First-principles data

MgZn3CdTe5 (space group P1) by HSE06 hybrid DFT -> computed band gap 2.35 eV
SrCa2As2 (space group P-3m1), +2.4% biaxial strain in the (0001) plane, other dimensions held by r2SCANh -> computed band gap 2.32 eV